DFT results

vdW-DF-cx run on TaSeCl (P21/m) finished: cell volume per atom = 22 Å^3/atom